First-principles data

crystal	system	functional	remark	Cu 2p3/2 core-level binding energy relative to EF (calibrated against one experimental peak) [eV]	Cu 2p3/2 binding energy shift relative to the substrate peak [eV]	Cu 2p3/2 CLS in the initial-state approximation, relative to the substrate peak [eV]	relaxation contribution to the Cu 2p3/2 chemical shift with respect to the substrate peak [eV]
bare Cu(111) surface	surface Cu atom (bonded to 9 Cu, and to Mo of the adsorbate; 0.1 Å below the adsorbate-free surface's top heavy atom) beside reacted MoOCl4 (split into Cl3MoO (on Cu) and Cl (on Cu)), 1.14 nm⁻² coverage	r2SCAN ΔSCF on r2SCAN+rVV10 geometries	its lab check passed, but had no case like this; other products may be lower	932.91	0.11	0.26	-0.15